BaPd2Bi2 in P4/nmm by r2SCAN+rVV10 => density of states at the Fermi level 0.53 per eV per atom